DFT results

* C3H4FeO5 (#7): r2SCAN+U+rVV10 calculated direct band gap 2.22 eV
* K2CaMnI6 (R-3): r2SCAN+U+rVV10 calculated direct band gap 3.70 eV, calculated fundamental gap including spin–orbit effects 3.46 eV